Computed values

Compound & Symmetry & Method & Average DOS within approximately ±0.2 eV of the Fermi level [states/eV per atom] \\
\hline
PdNiGe2 & Pmn2_1, No. 31 & GGA-PBEsol & 0.272 \\